Computed values

HSE06+SOC predicts that hole transport in CuScZrS4 (Imma) has a maximum power factor divided by relaxation time at 300 K of 12 ×10¹⁰ W/(m K² s), a maximum power factor divided by relaxation time at 600 K of 31 ×10¹⁰ W/(m K² s) and a maximum power factor divided by relaxation time at 900 K of 52 ×10¹⁰ W/(m K² s).
HSE06+SOC predicts that n-type conduction in W2NiB2 (Immm) has a maximum power factor divided by relaxation time at 300 K of 17 ×10¹⁰ W/(m K² s), a maximum power factor divided by relaxation time at 600 K of 28 ×10¹⁰ W/(m K² s) and a maximum power factor divided by relaxation time at 900 K of 24 ×10¹⁰ W/(m K² s).